Calculated properties

- monoclinic TiMoGe4 (space group C2/m, No. 12), vanadium atom occupying a Ti lattice site, 1 out of 6: r²SCAN+D3(BJ) (remark: doubtful: it includes the strain energy of another functional's geometry) substitution energy 0.59 eV
- monoclinic Sr2Cu2HfSe5 (space group C2/m, No. 12), (010) surface, 8.0 Å thick film: HISS+SOC electron affinity 2.88 eV
- orthorhombic CaPtAl4 (space group Cmcm, No. 63): vdW-DF-cx (remark: doubtful: it includes the strain energy of another functional's geometry) formation energy -0.63 eV/atom
- monoclinic Ti5V3C4 (space group Cm, No. 8), neutral Ti-site vacancy (site 2 of 5), 36-atom cell, μi = μi(pure element): GGA-PBEsol formation energy 5.05 eV
- triclinic GeSi13 (space group P1, No. 1), neutral Ge-on-Si antisite (site 7 of 7), 42-atom supercell: HSE06 hybrid DFT calculated widest gap near the Fermi level 1.132 eV, calculated gap between filled and empty levels 1.132 eV
- monoclinic Cd3Zn5S2Te6 (space group Cm, No. 8), neutral Cd-site vacancy (next to 4 Te), 32-atom cell, μi = μi(pure element): r2SCAN meta-GGA (remark: doubtful) formation energy 2.23 eV
- monoclinic Tl5F3Br2 (space group C2/m, No. 12): GGA-PBEsol lattice constant a 14.82 Å, lattice constant b 4.281 Å, lattice constant c 9.860 Å, density 7.369 g/cm³, mean distance to the nearest neighbour 2.679 Å, β of the conventional cell 116.8 °
- triclinic TaVO5 (space group P-1, No. 2): GGA-PBEsol calculated band gap 1.66 eV